DFT results

| Formula | System | Method | Remark | Quadrupole coupling C_Q of ⁷¹Ga [MHz] | Field-gradient asymmetry η |
|---|---|---|---|---|---|
| low-density amorphous InGaZnO4 (5.24 g/cm³) | Ga atom (bonded to 4 O; 3.92 Å from the defect) at an O vacancy holding one H (charge +1; as H on metal; the missing O was bonded to 2 In and 2 Zn; nearest metals In at 2.0 Å, Zn at 2.2 Å, In at 2.2 Å, Zn at 2.3 Å and Ga at 3.4 Å) | r2SCAN meta-GGA | such values missed their lab check; a learned potential made the glass | 19.0 | 0.70 |